First-principles data

A surface Mo atom (bonded to 10 Mo, and to 2 C of the adsorbate; 0.1 Å above the adsorbate-free surface's top heavy atom; one of 3 alike) beside the adsorbed product of the step CoCp2 → Co(C5H5)* + C5H5* on pristine Mo(110) (coverage 0.89 per nm²) was studied in RPBE ΔSCF on r2SCAN+rVV10 geometries (remark: its lab check passed, but had no case like this; the product may have lower forms), where its Mo 3d5/2 core-level binding energy (CLBE, Fermi-level reference, aligned to one measured peak) equals 227.81 eV and its Mo 3d5/2 relative binding energy (substrate line set to zero) equals -0.09 eV.